Simulation summary

Task: estimate the r²SCAN+rVV10 on r²SCAN geometries result for cleavage through a sheet of Ni on Al sites in the (111) plane of Al [Fm-3m] (3.63 Ni per nm² or 1 per 4 primitive cells of the plane, neutral cell, cut between atomic planes 2.30 Å apart) (remark: not checked against measurements).
Answer: ideal work of separation to form two relaxed surfaces 2.31 J/m^2

Q: What does harmonic transition-state theory on RPBE//rev-vdW-DF2 give for the reaction chain-C6* → CCCCC* + C* on Ru/Si-terminated CsCl-type RuSi(110) (chain-C6: a chain of bare carbon atoms) (remark: the surface itself rearranges; a much lower path may exist)?
A: The lg(k_fwd/s⁻¹) at 200 °C is -8.6, the lg(k_fwd/s⁻¹) at 300 °C is -4.8, the lg(k_fwd/s⁻¹) at 400 °C is -2.2 and the log10 of the backward rate constant in site⁻¹ s⁻¹ at 300 °C and unit coverages is 2.3.

Q: What does r²SCAN with spin–orbit coupling give for ScCu4In [#216] (structure optimized with r2SCAN)?
A: The ballistic conductance per unit area across the (001) plane is 0.0615 ×10¹⁵ S/m², the ballistic conductance per unit area across the (110) plane is 0.0646 ×10¹⁵ S/m² and the ballistic conductance per unit area across the (111) plane is 0.0648 ×10¹⁵ S/m².

Q: What does rev-vdW-DF2 give for the SiH2F(a) → SiH2(a) + F(a) step on the C49-TiSi2(021) slab terminated by Si (bulk cell with a < c < b) (remark: this method missed its lab check)?
A: The forward activation barrier from the adsorbed reactant is 0.74 eV.